| Crystal | Space group | System | Method | 50% quantile of the κ_L-weighted phonon frequency distribution for a 100 nm grain size [1/cm] | 90% quantile of the κ_L-weighted phonon frequency distribution for a 100 nm grain size [1/cm] |
|---|---|---|---|---|---|
| Ba2RhO3F | P4/nmm | at 300 K | DFT-r2SCAN | 71 | 375 |
| Mg₂CdSe₃ (magnesium cadmium selenide) | Cc | 300 K | r²SCAN+rVV10 | 41 | 114 |
| GaSiTe₃ | P-31m | 300 K | r²SCAN+rVV10 | 36 | 86 |
| SrCo₂F₆ (strontium cobalt fluoride) | P-31m | 300 K | r²SCAN+U | 64 | 175 |
| Sr2ZnCoO2Se2 | P3m1 | at 300 K | DFT-r2SCAN | 78 | 146 |
| Ba2Cu3O5 | Cmmm | at 600 K | DFT-r2SCAN | 80 | 259 |
| GdVO₄ (gadolinium vanadium oxide) | P4/nbm | 300 K | DFT-r2SCAN | 93 | 361 |
| Li₃CuO₃ (lithium copper oxide) | P4₂/mnm | 300 K | DFT-r2SCAN | 82 | 345 |
| V₄Co₅As₅ (vanadium cobalt arsenide) | I-4 | 300 K | DFT-r2SCAN | 100 | 216 |
| Y3RuO6 | R-3 | at 300 K | DFT-r2SCAN | 84 | 203 |
| ZnBeS₂ (zinc beryllium sulfide) | I-42d | 600 K | DFT-r2SCAN | 73 | 211 |
| Ag₂Zn(CO₃)₂ | R-3 | 300 K | DFT-r2SCAN | 49 | 205 |
| beta-GaS | P63/mmc | at 300 K | r²SCAN+rVV10 | 85 | 144 |
| Ba₃SrTe₄ (barium strontium telluride) | Cmmm | 600 K | r²SCAN+rVV10 | 49 | 81 |
| V₃O₂F₅ | Immm | 300 K | r²SCAN+U | 70 | 250 |
| CoCr2SeS3 | Imm2 | at 600 K | DFT-r2SCAN | 73 | 148 |
| arsenopyrite-type FeAsSe | - | 600 K | DFT-r2SCAN | 116 | 207 |
| Dy₃BeCrS₇ (dysprosium beryllium chromium sulfide) | P6₃ | 600 K | DFT-r2SCAN | 45 | 181 |
| CeAgGe (cerium silver germanide) | P6₃mc | 600 K | DFT-r2SCAN | 51 | 106 |
| MgSiO3 | Pbcn | at 300 K | DFT-r2SCAN | 131 | 366 |
| Ba2IrO5 | Pnma | at 300 K | DFT-r2SCAN | 51 | 214 |
| thenardite-type Cd₂SiO₄ | - | 600 K | DFT-r2SCAN | 63 | 362 |
| CuAl₂AsSe₂ | I-4m2 | 300 K | DFT-r2SCAN | 73 | 148 |
| NdNbO₄ (neodymium niobium oxide) | C2/c | 300 K | DFT-r2SCAN | 86 | 358 |
| Ba-Ca-Sn compound Ba₃CaSn₂ | Ibam | 600 K | DFT-r2SCAN | 30 | 112 |
| Y₃In₅O₁₂ (yttrium indium oxide) | Ia-3d | 300 K | DFT-r2SCAN | 42 | 169 |
| GdBi2O4I | P4/mmm | at 600 K | DFT-r2SCAN | 69 | 308 |
| ZnMnCr₄S₈ (zinc manganese chromium sulfide) | F-43m | 300 K | DFT-r2SCAN | 83 | 194 |
| Cu₂BeGeS₄ | I-42m | 300 K | DFT-r2SCAN | 69 | 136 |
| Ba₃MnSb₂O₉ | P-3m1 | 600 K | r²SCAN+U | 73 | 321 |
| scheelite-type PrAsO₄ | - | 300 K | DFT-r2SCAN | 89 | 225 |
| Ag₃(CO₃)₂ | P-1 | 300 K | r²SCAN+rVV10 | 45 | 179 |